r2SCAN+rVV10 predicts that the band of the torsion of CH3 bonded to C (mixed with the skeletal bend at Hf bonded to three N and O; 2 modes per cell) at the reacting site after the step O-H* + Hf(NEtMe)4 → O-Hf(NEtMe)3* + HNEtMe on a-SiO2 surface at a coverage of 4.1 OH/nm² (in-plane cell area of 1.5 nm²) (remark: such values missed their lab check in r2SCAN+rVV10; one small patch, and a learned potential made the glass; the product may have lower forms; less sure, as it couples to atoms that were held) has a harmonic wavenumber of the band's lowest mode of 303 cm-1 and a harmonic wavenumber of the band's highest mode of 331 cm-1.